DFT results

According to scalar-relativistic r²SCAN, an isolated pair of neutral Ti and Hg atoms (lowest electronic state found) has a HOMO eigenvalue at an interatomic distance of 2.2 Å of -3.63 eV, a HOMO eigenvalue at an interatomic distance of 2.4 Å of -3.50 eV and a HOMO eigenvalue at an interatomic distance of 2.6 Å of -3.38 eV.
At the scalar-relativistic r²SCAN level, an isolated neutral Rb–Cs atom pair (lowest-energy electronic state found) shows a HOMO eigenvalue at an interatomic distance of 3.75 Å of -2.47 eV.
At the scalar-relativistic r²SCAN level, an isolated neutral Cl–Br atom pair (lowest-energy electronic state found) shows a HOMO eigenvalue at an interatomic distance of 1.8 Å of -6.52 eV and a HOMO eigenvalue at an interatomic distance of 2 Å of -7.04 eV.
According to scalar-relativistic r²SCAN, an isolated pair of neutral S and Hf atoms (lowest electronic state found) has a HOMO eigenvalue at an interatomic distance of 0.25 Å of -4.83 eV, a HOMO eigenvalue at an interatomic distance of 0.3 Å of -5.28 eV, a HOMO eigenvalue at an interatomic distance of 0.35 Å of -5.40 eV, a HOMO eigenvalue at an interatomic distance of 0.4 Å of -4.43 eV, a HOMO eigenvalue at an interatomic distance of 0.45 Å of -3.96 eV and a HOMO eigenvalue at an interatomic distance of 0.5 Å of -4.15 eV.
At the scalar-relativistic r²SCAN level, an isolated neutral Xe–Re atom pair (lowest-energy electronic state found) shows a HOMO eigenvalue at an interatomic distance of 0.9 Å of -4.23 eV, a HOMO eigenvalue at an interatomic distance of 1 Å of -4.36 eV, a HOMO eigenvalue at an interatomic distance of 1.1 Å of -4.33 eV, a HOMO eigenvalue at an interatomic distance of 1.2 Å of -4.36 eV, a HOMO eigenvalue at an interatomic distance of 1.3 Å of -4.87 eV and a HOMO eigenvalue at an interatomic distance of 1.4 Å of -4.82 eV.
According to scalar-relativistic r²SCAN, an isolated neutral F–Ga atom pair (lowest-energy electronic state found) has a HOMO eigenvalue at an interatomic distance of 1 Å of -4.35 eV, a HOMO eigenvalue at an interatomic distance of 1.1 Å of -5.03 eV, a HOMO eigenvalue at an interatomic distance of 1.2 Å of -5.51 eV, a HOMO eigenvalue at an interatomic distance of 1.3 Å of -5.89 eV, a HOMO eigenvalue at an interatomic distance of 1.4 Å of -6.21 eV and a HOMO eigenvalue at an interatomic distance of 1.5 Å of -6.50 eV.
According to scalar-relativistic r²SCAN, an isolated neutral Al–Ar atom pair (lowest-energy electronic state found) has a HOMO eigenvalue at an interatomic distance of 0.4 Å of -4.62 eV, a HOMO eigenvalue at an interatomic distance of 0.45 Å of -5.64 eV, a HOMO eigenvalue at an interatomic distance of 0.5 Å of -4.70 eV, a HOMO eigenvalue at an interatomic distance of 0.6 Å of -4.81 eV, a HOMO eigenvalue at an interatomic distance of 0.7 Å of -3.93 eV and a HOMO eigenvalue at an interatomic distance of 0.8 Å of -2.74 eV.
According to scalar-relativistic r²SCAN, an isolated neutral F–Cu atom pair (lowest-energy electronic state found) has a HOMO eigenvalue at an interatomic distance of 1 Å of -6.04 eV, a HOMO eigenvalue at an interatomic distance of 1.1 Å of -6.11 eV, a HOMO eigenvalue at an interatomic distance of 1.2 Å of -6.13 eV, a HOMO eigenvalue at an interatomic distance of 1.3 Å of -6.12 eV, a HOMO eigenvalue at an interatomic distance of 1.4 Å of -6.10 eV and a HOMO eigenvalue at an interatomic distance of 1.5 Å of -6.07 eV.